Calculated properties

compound & symmetry & method & result \\
\hline
tetragonal MoV₂ & I4/mmm & r²SCAN & bandwidth of hyperbolic dispersion 0.00 eV; mean interband ε″ (800–2500 nm) 42 \\
Nb3Ru5 & Cmmm & r²SCAN & mean interband ε″ (800–2500 nm) 45 \\
rhombohedral HfBi₂SrO₆ & R3 & r²SCAN & volume per atom 15.7 A^3/atom \\
BaPtAu3 & P63/mmc & r²SCAN & Fermi-level DOS including spin-orbit effects 0.33 per eV per atom \\
tetragonal InAu₂GeTe₄ & I4̄ & r2SCAN+rVV10 & volume per atom 32.2 A^3/atom \\
Li4MnTaO6 & C2 & r2SCAN+U & calculated smallest direct band-gap energy Eg,dir 1.35 eV; calculated band-gap energy (incl. SOC) 1.21 eV \\
Ca2ScRh4Sb3 & P-4m2 & r²SCAN & mean net atomic charge of Ca from Bader analysis 1.42 e; mean net atomic charge of Sc from Bader analysis 1.50 e; mean net atomic charge of Rh from Bader analysis -0.97 e; mean net atomic charge of Sb from Bader analysis -0.16 e \\
monoclinic Hf₂NiS₄ & C2/m & r²SCAN & magnetic moment per atom 0.00 μB/atom \\
monoclinic NbK₂I₄Br₂ & C2/m & r2SCAN+rVV10 & average electron effective mass 2.10 m0 \\
triclinic CdSn₂F₆·6H₂O & P1̄ & r2SCAN+rVV10 & first-order pressure coefficient of the electronic gap -156 meV/GPa; calculated dE_g/d ln V 2.43 eV; calculated volume deformation potential of the minimum direct band gap 2.62 eV; incompressibility K 15.6 GPa \\
orthorhombic InCuSb₂S₅ & Cmc2₁ & r²SCAN & mean net atomic charge of Cu from Bader analysis 0.55 e; mean net atomic charge of In from Bader analysis 1.36 e; mean net atomic charge of Sb from Bader analysis 1.25 e; mean net atomic charge of S from Bader analysis -0.88 e \\
monoclinic C₁₉H₁₇N & P2₁ & r2SCAN+rVV10 & Pugh ratio (K/G) 3.13; longitudinal sound velocity 3.36 km/s; transverse acoustic velocity 1.59 km/s; Debye-averaged speed of sound 1.79 km/s; θ_Debye 255 K; κ_min 0.83 W/(m·K) \\